DFT results

[hybrid DFT (HSE06)] ordered GaP0.5As0.5, (010)-oriented film, approximately 14 Å in thickness, {11-20}-oriented with respect to the parent hexagonal axes: IP = 5.3 eV
[DFT-LDA] ordered PtS0.75Se1.25, 2D sheet (remark: doubtful): IP = 5.8 eV
[MS0] Ba2AuSb, (110)-oriented film, approximately 12 Å thick, indexed in the ordered unit cell, with P on the outermost Sb sites: IP = 2.9 eV
[DFT (r2SCAN)] GaMoO4F (P4/nmm), (100) surface, 10.2 Å film: IP = 8.3 eV
[hybrid DFT (HSE06)] GdVO3 (Pnma), (100) facet, film thickness 5.6 Å (remark: not the ground state): IP = 4.3 eV
[hybrid DFT (HSE06)] CaAuSb (P6_3mc), (11-20) facet, film thickness 9.3 Å: IP = 3.8 eV
[DFT-LDA] ilmenite ZnSnO3, (11-20) facet, film thickness 10.6 Å: IP = 7.3 eV
[DFT (r2SCAN)] CoPSe (Pbca), (001) facet, film thickness 16.6 Å: IP = 5.1 eV
[DFT (PBEsol)] Ba5SnS6 (C2/m), (010) facet, film thickness 13.3 Å: IP = 3.1 eV
[hybrid DFT (HSE06)] La2ZnRhO6 (P21/c), (010) surface, 8.5 Å film (remark: doubtful: this k-mesh is coarse for a metal): IP = 6.2 eV
[rev-vdW-DF2] CaAg2GeS4 (I222), (100) facet, film thickness 13.5 Å: IP = 5.8 eV
[HISS] ordered Ga0.8Al0.2Sb (I-4), (100) facet, film thickness 14.5 Å: IP = 5.2 eV
[DFT (PBEsol)] Ba2AuP (Fm-3m), (110) surface, 13.8 Å film: IP = 3.0 eV
[r²SCAN+D3(BJ)-ATM] In2Ga2PSb3 (P3m1), (11-20) facet, film thickness 6.5 Å: IP = 5.2 eV
[DFT (PBEsol)] CdSn4Se5 (I4/m), (110) facet, film thickness 13.2 Å: IP = 4.2 eV
[hybrid DFT (HSE06)] ordered In0.5Ga0.5P (Cm), (010) facet, film thickness 4.0 Å: IP = 5.9 eV
[hybrid DFT (HSE06)] BaSr2O3 (Immm), (100) facet, film thickness 3.7 Å: IP = 3.8 eV
[rev-vdW-DF2] Pb2CdS3 (Imm2), (100) facet, film thickness 8.4 Å: IP = 5.0 eV
[HSEsol] BaCrO4 (Pnma), (100) surface, 13.5 Å film: IP = 6.7 eV
[TM] FrNbF6 (R-3), (11-20) facet, film thickness 8.1 Å: IP = 9.5 eV
[hybrid DFT (HSE06)] CoAsTe (P213), (001) surface, 8.9 Å film: IP = 5.3 eV
[LAK] SrMg2H6 (P-31m), (10-11) surface, 10.0 Å film: IP = 5.6 eV
[DFT (PBEsol)] MgCdSSe (Cm), (010) facet, film thickness 6.3 Å: IP = 6.0 eV
[hybrid DFT (HSE06)] SrAs2O6 (P6_3/mcm), (10-11) facet, film thickness 7.9 Å: IP = 8.2 eV